According to DFT-HSE06, ordered In0.5Al0.5As0.5Sb0.5 (100) in Pmmn (d_slab = 22.5 Å) has a theoretical band gap of 0.0 eV.